Calculated properties

Task: estimate the RPBE//rev-vdW-DF2 result for the Si(CH3)2(OC(CH3)(CHC(CH3)(O))) adsorbate on the (0001) surface of ruthenium (remark: the same calculation in rev-vdW-DF2 missed its lab check).
Answer: formation energy (against CH4(g), H2O(g), SiH4(g) and H2(g)) 6.41 eV